r2SCAN-D4//ωB97X-D3(BJ) run on the gas-phase dissociative ionization e⁻ + SnHI2 → SnI2 + H⁺ + 2 e⁻ (remark: not checked against measurements) finished: thermodynamic energy threshold E_thr at 0 K = 14.90 eV